{"formula": "W(110) (clean surface)", "case": "H2O adsorbed on a full inhibitor layer of C6H6 (bound by C6H6 → C6H5* + ½ H2; 2.7 per nm²), supercell area of 1.48 nm²", "xc": "r²SCAN+rVV10", "remark": "this method missed its lab check on layers' densities and losses; includes a rearrangement of the surface", "molecular E_ads, negative for exothermic adsorption [eV]": -0.39}
{"formula": "amorphous Al2O3 with 7.2 OH per nm²", "case": "diethylzinc adsorbed on a full inhibitor layer of aniline (bound by aniline + OH* → C6H6N* + H2O; 4.5 per nm²), less one molecule per cell,, 1.11 nm² cell", "xc": "ωB97M-V//r²SCAN+rVV10", "remark": "not checked against measurements; crowded by its periodic images; one patch of a glass that a learned potential made; the slab has a lower form", "molecular E_ads, negative for exothermic adsorption [eV]": -0.67}
{"formula": "amorphous HfO2 with 6.7 F per nm²", "case": "MoO2Cl2 adsorbed on a full inhibitor layer of (dimethylamino)trimethylsilane (bound by SiMe3(NMe2) + F* → C2H6N* + SiC3H9F; 2.5 per nm²), less one molecule per cell,, 1.19 nm² cell", "xc": "rev-vdW-DF2//r²SCAN+rVV10", "remark": "not checked against measurements; one patch of a glass that a learned potential made; the slab has a lower form", "molecular E_ads, negative for exothermic adsorption [eV]": -1.07}
{"formula": "Ta(110) (clean surface)", "case": "Mo(CO)6 adsorbed, supercell area of 1.23 nm²", "xc": "optB88-vdW//r²SCAN+rVV10", "remark": "not checked against measurements; a bond of the adsorbed molecule is much longer than in the gas", "molecular E_ads, negative for exothermic adsorption [eV]": -7.08}